DFT results

anisotropic Eliashberg theory in PBEsol gives SrAu5 [P6/mmm] a T_c obtained by solving the anisotropic Eliashberg equations of 0.0 K.

Boltzmann equation in r²SCAN+rVV10 predicts that VO(PO4) [P4/n] (temperature: 300) has an average lattice thermal conductivity at room temperature from the Boltzmann transport equation with r2SCAN of 9.90 W/m-K.

Boltzmann equation in r²SCAN gives Y2O3 (yttria) [Pbcn, No. 60] (temperature: 300) an isotropic average of the lattice thermal conductivity at room temperature at the r2SCAN level of 8.56 W/m-K, a 300 K lattice thermal conductivity (LTC) in the lowest-κ direction from r2SCAN Boltzmann transport calculations of 8.10 W/m-K, a ratio of largest to smallest principal lattice thermal conductivity at room temperature from the phonon Boltzmann equation at the r²SCAN level of 1.13 and a relative coherence contribution to the lattice thermal conductivity at room temperature (BTE, r2SCAN) of 6 %. In the lab, Y2O3 (Ia-3) shows a thermal conductivity of 13 W/(m K) (ceramic, 298 K, laser flash).

DFT-r2SCAN predicts that CrTlS2 [R3m, No. 160] has a ΔH_f of -0.84 eV atom⁻¹.

r²SCAN with independent particles and G0W0's gap, at long wavelengths predicts that MoTaCsO6 [Ima2, No. 46] has a zero-frequency birefringence at the independent-particle level of 0.094 and a n(0) (IPA) of 2.11.

DFT-PBEsol gives ZrIn3 [I4/mmm] an intrinsic resistivity at 300 K of 13.9 micro-ohm cm.

DFT-r2SCAN predicts that PtPd [P6_3/mmc, No. 194] has a net magnetic moment μ of 0.35 μ_B/atom.

DD-r²SCANH with spin-orbit coupling predicts that Be2SbI [I-42d, No. 122] has a calculated band-gap energy of 2.46 eV.